Simulation summary

Compound; Space group; Method; Magnetisation [T]; Spin polarisation at Fermi level [%]
Ni15Al4Si; P4/mmm; DFT-r2SCAN; 0.21; -64
Y4Co3Ga; Pmm2, orthorhombic; DFT-r2SCAN; 0.036; -47
La4Ti9Si4O30; C2/m; r2SCAN+U; 0.084; 100
Ti2AgAl3; R-3m; DFT-r2SCAN; 0.22; -50